Simulation summary

| Compound | System | Functional | Remark | Lowest-formation-energy charge state with the Fermi level at the valence band edge of amorphous HfO2 [e] | Thermodynamically stable charge state for EF at the a-HfO2 CBM [e] |
|---|---|---|---|---|---|
| an O vacancy with added F near the interface of amorphous HfO2 on amorphous SiO2 | 2.7 Å into the amorphous HfO2 from interface 1 | HISS | one site in one model; shallow levels aren't counted; includes a wider rearrangement of the stack | 1 | -1 |